r2SCAN predicts that the BeMnCaP₂(11-1) surface (P2₁/m) has a surface formation energy of 0.60 J m-2.

r2SCAN predicts that a (01-12)-oriented surface of Nb₂O₃ (niobium(III) oxide) (R-3c) has a surface formation energy of 0.93 J m-2.

r2SCAN predicts that the GaMnAs₂(001) surface (I-42d) has a surface formation energy of 0.71 J m-2.

r2SCAN predicts that the (10-10) surface of HfZn3 (P63/mmc) has a surface formation energy of 1.27 J m-2.

r2SCAN+rVV10 predicts that a (301)-oriented surface of MgTe (magnesium telluride) (P4₂/mnm) (remark: perhaps lowered by a distortion) has a surface formation energy of 0.38 J m-2.

r2SCAN gives a (2-1-12)-oriented surface of NaFeO₂ (sodium ferrite) (P31c) (remark: may be polar) a surface formation energy of 0.82 J m-2.

r2SCAN gives the (110) surface of MgB2O4 (P21/c) a surface formation energy of 1.14 J m-2.

r2SCAN gives the (01-18) surface of Ir3B (R-3c) a surface formation energy of 2.17 J m-2.

r2SCAN predicts that the GaLiGeSiN₄(101) surface (I-4) (remark: may be polar) has a surface formation energy of 2.30 J m-2.

r2SCAN predicts that the Co₃Mn₂(0001) surface (R-3m) has a surface formation energy of 2.36 J m-2.

r2SCAN gives the (110) surface of Zn2SiO4 (I-42d) a surface formation energy of 1.11 J m-2.

r2SCAN predicts that the Mn₇V₂Nb₃(10-11) surface (R3m) has a surface formation energy of 2.21 J m-2.

r2SCAN gives the InCd₂LiTe₄(001) surface (I-42m) a surface formation energy of 0.36 J m-2.

r2SCAN gives the TiCaSrGeO₆(010) surface (Pc) a surface formation energy of 1.29 J m-2.

r2SCAN+rVV10 predicts that the (241) surface of Na(H2S)(SeH) (C2/m) (remark: perhaps lowered by a distortion) has a surface formation energy of 0.11 J m-2.

PBEsol predicts that the τ-Al₃Co₂₀B₆(111) surface has a surface formation energy of 2.70 J m-2.

r2SCAN gives the Al₄MnN₅(120) surface (I-4) a surface formation energy of 2.11 J m-2.

r2SCAN predicts that a (001)-oriented surface of WGe₂ (tungsten digermanide) (I4/mmm) has a surface formation energy of 1.67 J m-2.

r2SCAN gives the IrSc₂O₆(0001) surface (P321) (remark: may be polar) a surface formation energy of 1.35 J m-2.

r2SCAN+rVV10 gives the SnZn₂SbAsTe(10-10) surface (P3m1) a surface formation energy of 0.60 J m-2.

r2SCAN+rVV10 predicts that the TeSe₂(20-1) surface (C2) has a surface formation energy of 0.28 J m-2.

r2SCAN+rVV10 predicts that the Eu₂CsF₇(40-1) surface (C2/m) has a surface formation energy of 0.50 J m-2.

r2SCAN gives a (130)-oriented surface of W₂N₃ (ditungsten trinitride) (Cm) a surface formation energy of 2.57 J m-2.

PBEsol predicts that a (331)-oriented surface of Rh₂P (dirhodium phosphide) (Fm-3m) has a surface formation energy of 2.06 J m-2.